Computed values

compound & space group & case & functional & result \\
\hline
Ni$_{3}$Sb & P6$_{3}$/mmc & under biaxial strain of +1.5% in the (0001) plane, other dimensions fixed & PBEsol & mean nearest-neighbor separation 2.588 Å; smallest first-neighbour distance of nickel 2.575 Å; maximum distance from Ni to its first-shell neighbors 2.725 Å \\
ordered SnS$_{1.25}$Te$_{0.75}$ & Cm & under biaxial strain of +3% in the (100) plane, other dimensions fixed & PBE+D3(BJ) & mean nearest-neighbor separation 2.713 Å; smallest first-neighbour distance of sulfur 2.613 Å; maximum distance from S to its first-shell neighbors 2.715 Å \\
Hf$_{3}$Se$_{4}$SnTe$_{4}$ & - & 2D form & PBE & mean nearest-neighbor separation 2.753 Å; thickness excluding van der Waals radii 3.396 Å; cell length a 7.871 Å; mean distance d$_{avg}$ of the 6 nearest atoms from the Sn site 2.893 Å \\
ordered WSe$_{1.75}$Te$_{0.25}$ & Pm & under biaxial strain of +1.6% in the (001) plane, other dimensions fixed & r2SCAN+D3(BJ) & mean nearest-neighbor separation 2.557 Å; smallest first-neighbour distance of tellurium 2.712 Å; maximum distance from Te to its first-shell neighbors 2.716 Å \\